At the r2SCAN meta-GGA level, Bi<sub>2</sub>RuTiO<sub>6</sub> [C2/m, monoclinic] (at 4 GPa) shows a maximum first-shell bond length around oxygen of 2.002 Å and a (V − V<sub>0</sub>)/V<sub>0</sub> of -2.922 %.

According to r2SCAN meta-GGA, disodium selenate (Na<sub>2</sub>SeO<sub>4</sub>) [Cmcm, orthorhombic] (-0.75% uniaxial strain along [010]) has a maximum first-shell bond length around oxygen of 1.664 Å and a mean lateral strain ε<sub>lat</sub> of 0.153 %.

According to r2SCAN meta-GGA, weberite-type La<sub>3</sub>NbO<sub>7</sub> [Pnma, orthorhombic] (-2.4% biaxial strain in the (100) plane) has a maximum first-shell bond length around oxygen of 2.437 Å and an out-of-plane strain ε<sub>⊥</sub> for the (100) orientation of 1.958 %.

According to r2SCAN meta-GGA, Nb2O5 [Pmma] (+1% biaxial strain in the (001) plane) has a maximum first-shell bond length around oxygen of 2.125 Å and an out-of-plane strain ε<sub>⊥</sub> for the (001) orientation of -0.569 %.

According to HSE06+D3, CuNCO [P2<sub>1</sub>/m, monoclinic] (+0.75% biaxial strain in the (001) plane) has a maximum first-shell bond length around oxygen of 1.179 Å and an out-of-plane strain ε<sub>⊥</sub> for the (001) orientation of -0.883 %.

According to r2SCAN meta-GGA, TcPt<sub>3</sub>O<sub>6</sub> [Cmmm, orthorhombic] (+1.5% biaxial strain in the (010) plane) has a maximum first-shell bond length around oxygen of 2.542 Å and an out-of-plane strain ε<sub>⊥</sub> for the (010) orientation of -1.295 %.

According to HSE06+D3, C6H12N2O8 [P-1] (at 6 GPa) has a maximum first-shell bond length around oxygen of 1.253 Å and a (V − V<sub>0</sub>)/V<sub>0</sub> of -19.90 %.

At the DFT (PBEsol) level, ordered Mg<sub>0.25</sub>Zn<sub>0.75</sub>O [Pm, monoclinic] (-1.5% uniaxial strain along [001]) shows a maximum first-shell bond length around oxygen of 1.988 Å and a mean lateral strain ε<sub>lat</sub> of 0.544 %.